Crystal & Space group & Method & Result \\
\hline
monoclinic Ba2Pb3O8 & C2/m & r2SCAN shifted to the HSE06 gap & theoretical absorption onset energy minus bandgap 0.41 eV; direct absorption edge (α = 10 μm⁻¹) 3.45 eV; direct absorption coefficient at 589 nm 0.00 per μm; η_max of an ideal 0.5 μm thick solar cell (direct transitions only) 5.3 % \\
tetragonal MgHg3Se4 & I-42m & r2SCAN+rVV10 shifted to the HSE06 gap & theoretical absorption onset energy minus bandgap 0.03 eV; direct absorption edge (α = 10 μm⁻¹) 2.16 eV; direct absorption coefficient at 589 nm 9.6 per μm; η_max of an ideal 0.5 μm thick solar cell (direct transitions only) 24.7 % \\
monoclinic Ba5Sb8S17 & C2/c & r2SCAN+rVV10 shifted to the HSE06 gap & theoretical absorption onset energy minus bandgap 0.14 eV; direct absorption edge (α = 10 μm⁻¹) 2.78 eV; direct absorption coefficient at 589 nm 0.00 per μm; η_max of an ideal 0.5 μm thick solar cell (direct transitions only) 12.3 % \\
tetragonal Ag2ZnSiSe4 & I-4 & r2SCAN shifted to the HSE06 gap & theoretical absorption onset energy minus bandgap 0.14 eV; direct absorption edge (α = 10 μm⁻¹) 3.16 eV; direct absorption coefficient at 589 nm 0.93 per μm; η_max of an ideal 0.5 μm thick solar cell (direct transitions only) 19.7 % \\
rhombohedral LiNpSe2 & R-3m & r2SCAN shifted to the HSE06 gap & theoretical absorption onset energy minus bandgap 0.45 eV; direct absorption edge (α = 10 μm⁻¹) 1.73 eV; η_max of an ideal 0.5 μm thick solar cell (direct transitions only) 19.9 % \\
SiAs & Cmc21 & r2SCAN+rVV10 shifted to the HSE06 gap & theoretical absorption onset energy minus bandgap 0.41 eV; direct absorption edge (α = 10 μm⁻¹) 2.82 eV; direct absorption coefficient at 589 nm 0.28 per μm; η_max of an ideal 0.5 μm thick solar cell (direct transitions only) 14.4 % \\
Fe7Si2O12 & C2/c & r2SCAN+U shifted to the HSE06 gap & theoretical absorption onset energy minus bandgap 0.08 eV; direct absorption edge (α = 10 μm⁻¹) 1.42 eV; direct absorption coefficient at 589 nm 11 per μm; η_max of an ideal 0.5 μm thick solar cell (direct transitions only) 24.9 % \\
trigonal UH2I2 & P-3m1 & r2SCAN+rVV10 shifted to the HSE06 gap & theoretical absorption onset energy minus bandgap 0.14 eV; direct absorption edge (α = 10 μm⁻¹) 3.71 eV; direct absorption coefficient at 589 nm 0.00 per μm; η_max of an ideal 0.5 μm thick solar cell (direct transitions only) 6.2 % \\